Computed values

At the r2SCAN level, ZnBe₃Te₄ (zinc beryllium telluride) [I-42m, #121] shows a ρ_calc of 5.21 g cm⁻³, a formation energy with respect to competing phases of 10 meV/atom and a cohesive energy per atom of 3.22 eV per atom.

At the r2SCAN+rVV10 level, SnGa₄Sb₂Se [I-42m, #121] shows a formation energy from the elements of -0.23 eV per atom.

According to r2SCAN, CeZrSb [I4/mmm] has a magnetic moment per atom of 0.00 μB per atom.

According to r2SCAN, the Sc-Zr-Os compound ScZrOs₂ [Fm-3m, #225] has a minimum plasma frequency over polarization directions of 6.22 eV, a second-highest principal plasma energy divided by the highest of 1, a solar absorptance of a flat surface of 44 %, a visible light transmittance of a film 10 nm thick of 16 %, a plasmonic quality factor −ε1/ε2 at 633 nm of 0.00 and a 633 nm reflectivity of 47 %.